Compound & Space group & Case & Functional & Remark & Result \\
\hline
Ta$_2$VC$_3$ & P$\bar{3}$m1 & (10$\bar{1}$0) slab, 8.1 Å film & PBE & - & mean distance to the nearest neighbour 2.037 Å; distance between the film's outermost nuclei 6.777 Å; shortest distance between two atoms 1.941 Å \\
ordered Sb$_2$S$_{0.5}$Se$_{0.5}$Te$_2$ & C2/m & two-dimensional crystal, 1 layer & PBE+D3(BJ) & - & cleavage energy 0.44 J/m2 \\
Pb$_6$SeTe$_5$ & P$\bar{3}$m1 & (10$\bar{1}$0) slab, 7.8 Å film & PBEsol & - & computed smallest direct gap 0.571 eV \\
ordered CdSe$_{0.5}$Te$_{0.5}$ & P3m1 & (11$\bar{2}$0) slab, 8.9 Å film & PBE & doubtful: it includes the strain energy of another functional's geometry & surface energy 0.16 J/m2 \\
SnPb5S4Se2 & P2/m & neutral Se vacancy (site 1 of 2), 24-atom cell, from the pure elements & PET-MAD-S 1.6 (machine-learned potential) & - & formation energy 2.60 eV \\
SiGe & Pmma & (001) surface, 11.0 Å film, hydrogen-capped & HSE06@PBE & - & computed smallest direct gap 1.729 eV \\
ordered Hf$_{0.5}$Zr$_{0.5}$SeTe & Pm & neutral point defect Se$_{i}$, 24-atom cell & rev-vdW-DF2 & - & density of states within about 0.4 eV of the Fermi level 0.341 states/eV per atom \\
calcium metavanadate & C2/m & (010) slab, 5.5 Å film & PBEsol & - & ionization energy 7.44 eV \\